ordered Zr0.25Ti0.75Sb0.5P0.5 [P3m1, trigonal], neutral Ti on the Sb site (next to 6 Ti), 32-atom cell by MN15-L -> density of states within about 0.4 eV of the Fermi energy 0.551 states/eV per atom
Cu3AsS4 [I-42m], Sn substituting for S, 1 in 16 by DFT-HSE06 (remark: doubtful: it includes the strain energy of another functional's geometry) -> substitution energy 2.05 eV